orthorhombic Y3Ir2Al9 (Immm) | DFT-r2SCAN | width of hyperbolic range 0.00 eV | mean interband ε2 from 800 to 2500 nm 32
tetragonal MnFeAs | DFT-r2SCAN | elastic constant (C11) 144 GPa | elastic constant (C12) 77.7 GPa | elastic constant (C13) 54.4 GPa | elastic constant (C33) 217 GPa | elastic constant (C44) 46.8 GPa | elastic constant (C66) 72.3 GPa
rhombohedral Ba2Rh6SnAs (R-3) | DFT-r2SCAN | absorption of a small sphere in water (400 to 700 nm) 16 μm²/μm³ | absorption of a small sphere in water (700 to 1350 nm) 4.2 μm²/μm³
Na3Y2ScTe6 (C2/m) | r2SCAN shifted to the HSE06 gap with spin–orbit coupling | refractive index at 589 nm (perpendicular to the ab plane) 2.81 | refractive index at 589 nm (along b) 3.31 | refractive index at 589 nm (along a) 3.31
trigonal Sr3Al2TaO9 (P-3m1) | DFT-r2SCAN | largest spin moment within a sphere 0.23 μB
monoclinic C40H26Br2 (C2) | r2SCAN+rVV10 | electron density of states mass 6.4 m_e | effective density of conduction states at 300 K 4.1e+20 per cm³ | distance to the next conduction band 0.42 eV | hole mass 3.1 m_e | hole density of states mass 3.5 m_e | effective density of valence states at 300 K 1.7e+20 per cm³
ZrMn2Al5 (I4/mmm) | DFT-r2SCAN | plasma frequency 3.01 eV | rms Fermi velocity 4.14 ×10⁵ m/s | resistivity times mean free path 25.1 ×10⁻¹⁶ Ω m² | lowest plasma frequency 2.01 eV | highest plasma frequency 3.40 eV | resistivity times mean free path along best axis 20.7 ×10⁻¹⁶ Ω m²
FeInGaF6 (C2) | r2SCAN+U | gap slope with pressure 46.4 meV/GPa | computed gap slope with log volume -1.63 eV | computed least direct gap slope with log volume -1.23 eV | log moment slope with log volume 0.00 | hydrostatic bulk modulus 35.0 GPa